Q: What does DFT (r2SCAN) give for Ni2AuGa [P4/mmm, #123]?
A: The lowest optical phonon at the zone centre (negative if imaginary) is 97.77 cm⁻¹.

Task: estimate the DFT (PBEsol) result for ordered AgInSe0.5S1.5 [C2, #5] (ε_biax = +1.5% in the (001) plane).
Answer: lowest optical phonon at the zone centre (negative if imaginary) 31.52 cm⁻¹

Q: What does hybrid DFT (HSE06) give for NiAuBi2 [P-3m1, #164] (remark: doubtful: differences from other cells or methods may come from unequal k-meshes, smearings or other settings)?
A: The lowest optical phonon at the zone centre (negative if imaginary) is 76.37 cm⁻¹.

Task: estimate the DFT (r2SCAN) result for RhIr2Mg3 [P4/mmm, #123] (lattice fixed to that of RhNi2Mg3).
Answer: lowest optical phonon at the zone centre (negative if imaginary) 98.60 cm⁻¹